Calculated properties

* InMe3 adsorbed on amorphous SiO2 with 4.1 OH per nm², coverage 0.69 per nm², intact: rev-vdW-DF2//r²SCAN+rVV10 (remark: the same calculation in r2SCAN+rVV10 missed its lab check; one small patch, and a learned potential made the glass; the surface is metastable, as it has a lower form) adsorption energy (negative if bound) -0.62 eV
* acetylacetone (enol) adsorbed on hydroxylated monoclinic HfO2(001), with 7.6 bridging OH per nm², coverage 0.95 per nm², intact: r²SCAN+rVV10 (remark: not checked against measurements; at best metastable, as a reacted form is lower in r2SCAN+rVV10) adsorption energy (negative if bound) -1.21 eV